DFT results

Formula; Case; Method; Remark; Result
a-SiO2 (4.1 OH/nm²); "reaction O-H* + Ru(EtCp)2 → O-Ru(EtCp)* + EtCpH (Ru(EtCp)2 = bis(ethylcyclopentadienyl)ruthenium) at a full inhibitor layer of benzoic acid (bound by PhCOOH + OH* → C7H5O2* + H2O; 3.4 per nm²), less one molecule per cell,, at a gas pressure of 10 Pa, in a 1.45 nm² simulation cell"; transition-state theory on HSE06-D3(BJ)//r2SCAN+rVV10; "not checked against measurements; one patch of a glass that a learned potential made; the slab has a lower form; with estimated vibrations"; "Arrhenius activation energy of the reaction from the adsorbed state (250 °C) 4.09 eV; log10 of the rate constant of the reaction from the adsorbed state in s⁻¹ (250 °C) -28.3; log10 of the reverse rate constant in s⁻¹ (250 °C) 6.6; log10 of the reaction probability per collision (250 °C) -35.5"
bare W(110) surface; "reaction Ru(acac)3 → C15H20O6Ru* + H* (by C-H scission; Ru(acac)3 = tris(acetylacetonato)ruthenium), at a gas pressure of 10 Pa, in a 1.48 nm² simulation cell"; transition-state theory on optB88-vdW//r2SCAN+rVV10; "r2SCAN+rVV10 missed its lab check on sticking probabilities; a lower path may exist; crowded by its periodic images; the adsorbed molecule has a nearly broken bond"; "Arrhenius activation energy of the reaction from the adsorbed state (250 °C) 1.70 eV; log10 of the rate constant of the reaction from the adsorbed state in s⁻¹ (250 °C) -1.9"
bare TiN(100); "reaction C2H3O2* + H2 → AcOH + H* at a full inhibitor layer of acetic acid (bound by AcOH → C2H3O2* + ½ H2; 5.6 per nm²), 1.78 nm² cell, gas at 10 Pa"; transition-state theory on r2SCAN+rVV10; "this method missed its lab check on layers' densities and losses; a lower path may exist; the saddle may be that of another motion; the top comes before the co-reactant splits"; "Arrhenius activation energy of the reaction from the adsorbed state (250 °C) 1.23 eV; log10 of the prefactor of the reaction from the adsorbed state in s⁻¹ (250 °C) 11.9; log10 of the rate constant of the reaction from the adsorbed state in s⁻¹ (250 °C) 0.0; log10 of the reverse rate constant in s⁻¹ (250 °C) 12.7; log10 of the reaction probability per collision (250 °C) -25.7"
β-Si3N4(0001) with Cl and NH coverages of 6.0 and 6.0 nm⁻²; reaction MoF6 → MoF5(Cl)* + F* (in which the surface's Si-Cl bond parts, with what it took from the surface in brackets), at a gas pressure of 10 Pa, in a 1.50 nm² simulation cell; transition-state theory on optB88-vdW//r2SCAN+rVV10; r2SCAN+rVV10 missed its lab check on sticking probabilities; "Arrhenius activation energy of the reaction from the adsorbed state (250 °C) 1.72 eV; log10 of the rate constant of the reaction from the adsorbed state in s⁻¹ (250 °C) -5.7; log10 of the reaction probability per collision (250 °C) -19.0"
bare Cu(111); "reaction Al(iBu)3 → C12H26Al* + H* (by C-H scission; Al(iBu)3 = triisobutylaluminium) at a full inhibitor layer of aniline (bound by aniline → C6H6N* + ½ H2; 5.4 per nm²), less one molecule per cell,, 1.48 nm² cell, gas at 10 Pa"; transition-state theory on rev-vdW-DF2//r2SCAN+rVV10; "not checked against measurements; with estimated vibrations"; "Arrhenius activation energy of the reaction from the adsorbed state (250 °C) 1.62 eV; log10 of the rate constant of the reaction from the adsorbed state in s⁻¹ (250 °C) -2.3; log10 of the reverse rate constant in s⁻¹ (250 °C) 7.6; log10 of the reaction probability per collision (250 °C) -16.8"
amorphous HfO2 with 6.7 OH per nm² after the reaction O-H* + Ru(EtCp)(dmpd) → O-Ru(EtCp)* + Hdmpd; reaction Ru(EtCp)* + H2 → RuH* + EtCpH, at a gas pressure of 10 Pa, in a 1.19 nm² simulation cell; transition-state theory on HSE06-D3(BJ)//r2SCAN+rVV10; "not checked against measurements; from a constrained structure, not a true saddle; one patch of a glass that a learned potential made; the reference surface relaxed to a lower form; with estimated vibrations"; "Arrhenius activation energy of the reaction from the adsorbed state (250 °C) 0.74 eV; log10 of the rate constant of the reaction from the adsorbed state in s⁻¹ (250 °C) 5.7; log10 of the reaction probability per collision (250 °C) -28.4"
a-Al2O3 (7.2 OH/nm²); "reaction O-H* + WOCl4 → O-WOCl3* + HCl at a full inhibitor layer of (dimethylamino)trimethylsilane (bound by SiMe3(NMe2) + H* → SiC3H9* + C2H7N; 2.7 per nm²), at a gas pressure of 10 Pa, in a 1.11 nm² simulation cell"; transition-state theory on optB88-vdW//r2SCAN+rVV10; "not checked against measurements; one patch of a glass that a learned potential made; the slab has a lower form; with estimated vibrations"; "Arrhenius activation energy of the reaction from the adsorbed state (400 °C) 1.17 eV; log10 of the rate constant of the reaction from the adsorbed state in s⁻¹ (400 °C) 3.2; log10 of the reverse rate constant in s⁻¹ (400 °C) 10.0; log10 of the reaction probability per collision (400 °C) -8.0"
bare Mo(110) surface; "reaction Mo(CO)6 → Mo(CO)5* + CO* at a full inhibitor layer of butanethiol (bound by BuSH → C4H9S* + ½ H2; 5.9 per nm²), less one molecule per cell,, at a gas pressure of 10 Pa, in a 1.54 nm² simulation cell"; transition-state theory on optB88-vdW//r2SCAN+rVV10; "not checked against measurements; from a constrained structure, not a true saddle; the inhibitors move aside, over an unknown barrier; the top may be a constrained point on the way into the layer; the top of the way in, as none of the reaction's own was located; with estimated vibrations"; "Arrhenius activation energy of the reaction from the adsorbed state (250 °C) 1.53 eV; log10 of the rate constant of the reaction from the adsorbed state in s⁻¹ (250 °C) -2.7; log10 of the reverse rate constant in s⁻¹ (250 °C) -8.5; log10 of the reaction probability per collision (250 °C) -15.5"
a-Ta2O5 (4.7 OH/nm²); "reaction O-H* + MoCl5 → O-MoCl4* + HCl at a full inhibitor layer of trimethoxy(propyl)silane (bound by Si(nPr)(OMe)3 + H* → SiC5H13O2* + CH4O; 1.6 per nm²), less one molecule per cell,, at a gas pressure of 10 Pa, in a 1.27 nm² simulation cell"; transition-state theory on optB88-vdW//r2SCAN+rVV10; "not checked against measurements; one patch of a glass that a learned potential made; the slab has a lower form; with estimated vibrations"; "Arrhenius activation energy of the reaction from the adsorbed state (400 °C) 0.49 eV; log10 of the rate constant of the reaction from the adsorbed state in s⁻¹ (400 °C) 9.6; log10 of the reverse rate constant in s⁻¹ (400 °C) 9.0; log10 of the reaction probability per collision (400 °C) 0.0"
bare Ru(0001) surface; "reaction Ru(tmm)(CO)3 → C7H5O3Ru* + H* (by C-H scission; Ru(tmm)(CO)3 = tricarbonyl(trimethylenemethane)ruthenium) at a full inhibitor layer of (tert-butyl)(dimethylamino)dimethylsilane (bound by SiMe2(tBu)(NMe2) → SiC8H20N* + ½ H2; 1.9 per nm²), at a gas pressure of 10 Pa, in a 1.57 nm² simulation cell"; transition-state theory on optB88-vdW//r2SCAN+rVV10; "not checked against measurements; an unconfirmed saddle; the inhibitors move aside, over an unknown barrier; with estimated vibrations"; "Arrhenius activation energy of the reaction from the adsorbed state (250 °C) 1.65 eV; log10 of the rate constant of the reaction from the adsorbed state in s⁻¹ (250 °C) -3.5; log10 of the reverse rate constant in s⁻¹ (250 °C) 3.5; log10 of the reaction probability per collision (250 °C) -14.5"